DFT results

* GaAlP2 [R3m], under biaxial strain of -3.6% in the (0001) plane, other dimensions fixed: GFN1-xTB (tight binding) energy relative to the unstrained structure 33.41 meV atom⁻¹, mean in-plane stress (negative in compression) -7.442 GPa